{"compound": "Sc2Si2O7", "space_group": "P21/m", "method": "r2SCAN meta-GGA", "mean Sc-site bond distance (CN = 7) [angstrom]": 2.212}